monoclinic Cu2ZrTeSe2 [C2/m, no. 12] was studied in r²SCAN, where its modulus of rigidity equals 21.0 GPa, its elastic modulus (E) equals 54.1 GPa, its lateral contraction ratio ν equals 0.29, its volumetric mass density equals 5.93 g/cm^3, its bulk modulus (K) equals 38.6 GPa and its universal anisotropic index equals 0.71.